crystal, space group, method, softest optical mode frequency at q = 0 (negative if unstable) [cm⁻¹]
Ba2CoZnS4, P4/mmm, PET-OMat-S (machine-learned potential), 43.82
ordered RuGe0.25Si0.75, "R3, #146", PET-MAD-S 1.6+D3(BJ) (machine-learned potential), 128.9